compound & symmetry & method & result \\
\hline
Y4Ga2O9 & P21/c & DFT-r2SCAN & centroid of the Y-projected phonon DOS 184 cm^-1; centroid of the Ga-projected phonon DOS 261 cm^-1; centroid of the O-projected phonon DOS 424 cm^-1 \\
calcium metagermanate & C2/c & DFT-r2SCAN & centroid of the Ca-projected phonon DOS 224 cm^-1; centroid of the Ge-projected phonon DOS 293 cm^-1; centroid of the O-projected phonon DOS 451 cm^-1 \\
TlGeS2 & Pnma & r²SCAN+rVV10 & centroid of the Tl-projected phonon DOS 41 cm^-1; centroid of the Ge-projected phonon DOS 181 cm^-1; centroid of the S-projected phonon DOS 221 cm^-1 \\
Cu2InO4 & I41/a & DFT-r2SCAN & centroid of the Cu-projected phonon DOS 257 cm^-1; centroid of the In-projected phonon DOS 149 cm^-1; centroid of the O-projected phonon DOS 450 cm^-1 \\
Ag$_{2}$CuFeF$_{7}$ & C2/c & r²SCAN+U & centroid of the Ag-projected phonon DOS 75 cm^-1; centroid of the Cu-projected phonon DOS 208 cm^-1; centroid of the Fe-projected phonon DOS 280 cm^-1; centroid of the F-projected phonon DOS 268 cm^-1 \\
Na$_{2}$Ti$_{2}$As$_{2}$O & I4/mmm & DFT-r2SCAN & phonon band center 209 cm^-1; Debye temperature from the mean lattice vibrational frequency 401 K; largest phonon band gap 73 cm^-1; zero-point vibrational energy 38.9 meV per atom; mass-specific isochoric heat capacity at 298 K 0.513 J g⁻¹ K⁻¹ \\
ordered Hg$_{0.25}$Cd$_{0.75}$O & Pmn2$_{1}$ & DFT-r2SCAN & centroid of the Hg-projected phonon DOS 66 cm^-1; centroid of the Cd-projected phonon DOS 118 cm^-1; centroid of the O-projected phonon DOS 376 cm^-1 \\
VNiSi & Pnma & DFT-r2SCAN & phonon band center 272 cm^-1; Debye temperature from the mean lattice vibrational frequency 522 K; largest phonon band gap 95 cm^-1; zero-point vibrational energy 50.6 meV per atom; mass-specific isochoric heat capacity at 298 K 0.466 J g⁻¹ K⁻¹ \\
NiRuF$_{6}$ & R-3 & r²SCAN+U & centroid of the Ni-projected phonon DOS 227 cm^-1; centroid of the Ru-projected phonon DOS 277 cm^-1; centroid of the F-projected phonon DOS 323 cm^-1 \\
Cu$_{2}$GaF$_{6}$ & Pnnm & DFT-r2SCAN & phonon band center 251 cm^-1; Debye temperature from the mean lattice vibrational frequency 481 K; largest phonon band gap 52 cm^-1; zero-point vibrational energy 46.6 meV per atom; mass-specific isochoric heat capacity at 298 K 0.625 J g⁻¹ K⁻¹ \\
MgInVO$_{4}$ & P4$_{1}$22 & r²SCAN+U & centroid of the Mg-projected phonon DOS 335 cm^-1; centroid of the In-projected phonon DOS 171 cm^-1; centroid of the V-projected phonon DOS 301 cm^-1; centroid of the O-projected phonon DOS 449 cm^-1 \\
ThTi2O6 & C2/m & DFT-r2SCAN & centroid of the Th-projected phonon DOS 111 cm^-1; centroid of the Ti-projected phonon DOS 312 cm^-1; centroid of the O-projected phonon DOS 418 cm^-1 \\
Ca$_{2}$YSbO$_{6}$ & Pc & DFT-r2SCAN & centroid of the Ca-projected phonon DOS 233 cm^-1; centroid of the Y-projected phonon DOS 176 cm^-1; centroid of the Sb-projected phonon DOS 244 cm^-1; centroid of the O-projected phonon DOS 417 cm^-1 \\
LaCrSbO$_{6}$ & Cc & r²SCAN+U & centroid of the La-projected phonon DOS 113 cm^-1; centroid of the Cr-projected phonon DOS 339 cm^-1; centroid of the Sb-projected phonon DOS 234 cm^-1; centroid of the O-projected phonon DOS 443 cm^-1 \\
BeSnAsP & Cc & DFT-r2SCAN & centroid of the Be-projected phonon DOS 470 cm^-1; centroid of the Sn-projected phonon DOS 142 cm^-1; centroid of the As-projected phonon DOS 177 cm^-1; centroid of the P-projected phonon DOS 294 cm^-1 \\
Mg$_{3}$B$_{7}$O$_{13}$F boracite & - & DFT-r2SCAN & centroid of the Mg-projected phonon DOS 304 cm^-1; centroid of the B-projected phonon DOS 885 cm^-1; centroid of the O-projected phonon DOS 613 cm^-1; centroid of the F-projected phonon DOS 254 cm^-1 \\